Simulation summary

Compound; Symmetry; Case; observed; Theory; Remark; Result
CuIn4; Ccce, #68; (110)-oriented surface, 11.0 Å thick; -; DFT (PBEsol); -; surface energy per unit area 0.64 J/m²
layered hexagonal AlN; -; (10-10)-oriented surface, 8.6 Å thick; bulk AlN (2H, P63mc): band gap 6.2 eV (300 K); HSE06@PBE; -; calculated bandgap energy 2.88 eV
RuAsN; Pmn21; (100) surface, 5.7 Å film; -; DFT (r2SCAN); -; ionization energy 4.82 eV
hexagonal InGaO3; -; (10-10)-oriented surface, 5.8 Å thick; -; DFT (PBEsol); -; electron affinity (EA) 5.02 eV
ordered Sn0.5Ge0.5O2; P-42_1m, #113; indium incorporated on the tin sublattice (InSn), on 1 of 4 sublattice sites; -; DFT (PBEsol); -; "a 4.618 Å; c 6.144 Å; doped-site bond distance d_avg, averaged over the 6 nearest neighbours 2.119 Å; volume change per atom 1.294 %"
ScTa2NbRe2; Cm; -; -; DFT (PBE); -; "density 13.29 g/cm3; mean nearest-neighbour distance 2.800 Å; a 9.284 Å; lattice parameter b 5.295 Å; c 5.485 Å; β (conventional cell) 126.0 deg"
ordered AlP0.5As0.5; P3m1, #156; neutral hydrogen interstitial defect (H_i), simulation box of 48 atoms; -; hybrid DFT (HSE06); -; "calculated largest eigenvalue gap in the neighborhood of the Fermi level 1.686 eV; calculated electronic gap between occupied and empty levels 0.000 eV"
GaNbO4; Cmmm, #65; (010)-oriented surface, 13.4 Å thick; -; HSE06@PBE; -; calculated min. direct gap 3.829 eV
GaSBr; Pmmn, #59; 2D sheet, 2-layer; -; MS2; -; electron affinity (EA) 4.87 eV
SrCu2Sb2; P4/nmm, #129; -; -; DFT (r2SCAN); -; DOS near EF (about ±0.4 eV) 0.265 states/eV per atom
HfS3; P21/m; sheet, 2 layers; -; PBE0@PBE; -; electron affinity (EA) 4.09 eV
rhombohedral LaAlO3; R-3c; Y substituting for La, 1 in 8; -; DFT (r2SCAN); doubtful: it includes the strain energy of another functional's geometry; ΔE_sub 0.33 eV
Si2CGe; Pmn2_1, #31; (100)-oriented surface, 9.7 Å thick; -; DFT (PBEsol); -; electron affinity (EA) 4.58 eV
β-MoSi2; -; (11-20)-oriented surface, 6.1 Å thick; MoSi2 (I4/mmm): work function 4.73 eV; r2SCAN+D3(BJ); -; vacuum work function 4.25 eV
Ti4Pt4Si3Ge; P-43m, #215; -; -; DFT (PBEsol); -; "speed of sound (longitudinal, polycrystalline) 5.402 km s⁻¹; shear sound speed (polycrystalline) 2.770 km s⁻¹; Debye temperature from elastic constants 360.8 K"
W2MoSi6; C222, #21; (001)-oriented surface, 13.2 Å thick; -; DFT (PBEsol); -; vacuum work function 4.33 eV